First-principles data

At the GGA-PBEsol level, orthorhombic HgP2 (space group Pna2_1) shows a V/N of 23 Å3/atom.
According to MACE-MPA-0 (machine-learned potential), cubic ScHfRhCo (space group F-43m) has a V/N of 16 Å3/atom.
According to r2SCAN meta-GGA, orthorhombic Ba3Sr5Mg (space group Imm2) has a V/N of 54 Å3/atom.
According to r2SCAN meta-GGA, rhombohedral Pt2PdIn4 (space group R-3m) has a V/N of 21 Å3/atom.
According to SevenNet-l3i5 (machine-learned potential), tetragonal ZrNbGa (space group P4/nmm) has a V/N of 19 Å3/atom.
According to TM, orthorhombic Ta2WMo5 (space group Fmmm) has a V/N of 16 Å3/atom.
According to SOGGA, triclinic CsRbIn2O2 (space group P1) has a V/N of 25 Å3/atom.
According to r2SCAN+D3(BJ), orthorhombic ZrTiVN4 (space group Cmc2_1) has a V/N of 10 Å3/atom.
At the PET-MAD-S 1.6 (machine-learned potential) level, tetragonal Ca2SF2 (space group I4/mmm) shows a V/N of 17 Å3/atom.
At the PET-OMat-S (machine-learned potential) level, hexagonal BaZnGa (space group P6_3/mmc) shows a V/N of 30 Å3/atom.
According to r2SCAN+D3(BJ), Ta2CSeS (space group P2/m) has a V/N of 17 Å3/atom.
According to GGA-PBEsol, tetragonal MgCd4O5 (space group I4/m) has a V/N of 12 Å3/atom.
According to r2SCAN meta-GGA, cubic BeCu3S4 (space group P-43m) has a V/N of 16 Å3/atom.
According to LAK, monoclinic Li4SnPbS4Se2 (space group Cm) has a V/N of 24 Å3/atom.
At the r2SCAN+D3(BJ) level, monoclinic In2S5 (space group C2/m) shows a V/N of 24 Å3/atom.
At the GGA-PBEsol level, monoclinic SnBiSe3 (space group P2_1/m) shows a V/N of 28 Å3/atom.